At the DD-r2SCAN level, a substitutional Nb impurity at the Hf site next to a substitutional In impurity at the Hf site in monoclinic hafnium dioxide (M_tot = 1 μ_B at q = +1, M_tot = 0 μ_B at q = 0) (remark: the host also self-traps holes; such values missed their lab check) shows a vertical photoionization energy (hole release from charge +1) of 2.24 eV. According to HSE06, a substitutional Tc impurity at the Zr site in baddeleyite (zirconium oxide) (total magnetization (μB): 2 for q = -3, 1 for q = -4, metastable minimum for q = -3) (remark: one charge is never the lowest (negative U); such energies were too low in their lab check) has a vertical photoionization energy (electron release from charge -4) of 1.95 eV.